{"formula": "Σ5 (310)[001] symmetric tilt coincidence-site-lattice boundary in CsCl-type RuAl with Sn occupying the Ru site", "case": "optimal segregation site, A = 0.84 nm² per solute atom", "xc": "r2SCAN", "shortest Sn-Al distance from the solute [Å]": 2.55, "shortest Sn-Ru distance from the solute [Å]": 2.58, "Bader charge of the Sn solute [e]": -0.01, "Hirshfeld magnetic moment of the Sn solute [μB]": 0.00, "Voronoi volume of the Sn solute [Å³]": 17.1}